DFT results

r2SCAN+rVV10 on rev-vdW-DF2 geometries run on lone Al atom on a substrate-free pristine 1H-TaS2 single layer (remark: this method missed its lab check; noisy, as this method makes the sheet falsely magnetic) finished: binding energy (at its deepest site, against the free atom, positive if bound) = 3.40 eV, energy relative to the free atom (at the transition state for passing through) = 0.09 eV
rev-vdW-DF2 on r2SCAN+rVV10 geometries run on single Na atom on freestanding pristine monolayer 1T-TiS2 (remark: the same calculation in r2SCAN+rVV10 missed its lab check) finished: binding energy (at its deepest site, against the free atom, positive if bound) = 2.82 eV, energy relative to the free atom (at the transition state for passing through) = 1.47 eV
r2SCAN+rVV10 run on single Li atom on free-standing monolayer 1H-WSe2 with a V_WSe6 vacancy complex (one W and its six Se neighbours missing) (remark: this method missed its lab check; the empty opening is metastable) finished: binding energy (at its deepest site, against the free atom, positive if bound) = 3.35 eV, energy relative to the free atom (at the transition state for passing through) = -3.23 eV, energy relative to bulk Li (at its deepest site) = -1.73 eV, energy relative to bulk Li (at the transition state for passing through) = -1.61 eV, energy relative to an adatom on the pristine sheet (at its deepest site) = -2.15 eV, energy relative to an adatom on the pristine sheet (at the transition state for passing through) = -2.03 eV
HSE06+rVV10 on r2SCAN+rVV10 geometries run on single In atom on free-standing graphene with a V_C monovacancy, 6% biaxial tensile strain (remark: the same calculation in r2SCAN+rVV10 missed its lab check) finished: binding energy (at its deepest site, against the free atom, positive if bound) = 4.27 eV, energy relative to the free atom (at the transition state for passing through) = -4.05 eV
HSE06+rVV10 on r2SCAN+rVV10 geometries run on single Cu adatom on suspended graphene with a tetravacancy made by removing one C atom and its three neighbours, each of its 6 edge atoms terminated by one H (remark: the same calculation in r2SCAN+rVV10 missed its lab check) finished: binding energy (at its deepest site, against the free atom, positive if bound) = 1.33 eV, energy relative to the free atom (at the transition state for passing through) = -0.33 eV, energy relative to an adatom on the pristine sheet (at its deepest site) = -1.08 eV, energy relative to an adatom on the pristine sheet (at the transition state for passing through) = -0.08 eV
r2SCAN+rVV10 run on one Ni atom on free-standing pristine monolayer 1H-WSe2, at 6% biaxial tension (remark: this method missed its lab check) finished: binding energy (at its deepest site, against the free atom, positive if bound) = 3.83 eV, energy relative to the free atom (at the transition state for passing through) = -3.00 eV, energy relative to bulk Ni (at its deepest site) = 1.02 eV, energy relative to bulk Ni (at the transition state for passing through) = 1.85 eV
HSE06+rVV10 on r2SCAN+rVV10 geometries run on single Pt atom on freestanding pristine monolayer 1T-ZrS2 (remark: the same calculation in r2SCAN+rVV10 missed its lab check) finished: binding energy (at its deepest site, against the free atom, positive if bound) = 4.80 eV
PBEsol on rescaled r2SCAN geometries run on cubic Al [Fm-3m], Ru_Al-H_i pair, supercell of 108 sites, d_pair = 1.72 Å, no host neighbors in common, CN(H–Al) = 3 (remark: not checked against measurements; takes r2SCAN's k-mesh correction, which is too large for this functional) finished: binding energy (positive if they attract) = -0.020 eV